Computed values

DFT-LDA predicts that SnGe7C2 (I-4m2) (+1.5% uniaxial strain along [100]) (remark: doubtful) has an electronic DOS in a window of about ±0.2 eV centered on the Fermi energy of 0.160 states/eV per atom.
DFT (PBEsol) gives orthorhombic Sn<sub>2</sub>Pb<sub>3</sub>Si<sub>3</sub> (No. 38) (-1.5% (001) biaxial strain) (remark: doubtful: the k-mesh, or the interpolation on it, may be too coarse) an electronic DOS in a window of about ±0.2 eV centered on the Fermi energy of 0.152 states/eV per atom.
r2SCAN meta-GGA predicts that orthorhombic CoAu<sub>3</sub>Ni<sub>3</sub> (No. 44) has an electronic DOS in a window of about ±0.2 eV centered on the Fermi energy of 0.991 states/eV per atom, a spin polarization near the Fermi level of -65.90 % and a maximum local spin moment of 2.044 μB.
rSCAN gives NbV5 (P-3m1) (+2% uniaxial strain along [0001]) an electronic DOS in a window of about ±0.2 eV centered on the Fermi energy of 1.639 states/eV per atom.